Calculated properties

DFT-r2SCAN gives Ba4Mo3O10 in #139 a ΔE_f of -2.68 eV atom⁻¹.
DFT-r2SCAN gives NdFeGe2 in #11 a ΔE_f of -0.52 eV atom⁻¹.
r2SCAN+rVV10 predicts that NbSe4 in #2 has a ΔE_f of -0.61 eV atom⁻¹.
DFT-r2SCAN predicts that FeCo in #166 has a ΔE_f of 0.01 eV atom⁻¹.
r2SCAN+rVV10 predicts that PrScS3 in #62 has a ΔE_f of -2.34 eV atom⁻¹.
DFT-r2SCAN gives B19 TiPd in #51 a ΔE_f of -0.55 eV atom⁻¹.
r2SCAN+U predicts that Li4CrSbO6 in #5 has a ΔE_f of -2.21 eV atom⁻¹.
DFT-r2SCAN predicts that Cd3BeS4 in #121 has a ΔE_f of -0.88 eV atom⁻¹.